Simulation summary

Within HSE06 (relaxed in HSE06), one incorporated water molecule, molecular or as an OH pair, in amorphous In-Ga-O with atomic ratio In:Ga = 1:5 (remark: a learned potential made the glass; not checked against measurements, and a related check on crystals missed) is found to have a site-to-site scatter (1σ) next to voids of the energy to dissociate the molecule into two OH groups of 0.26 eV.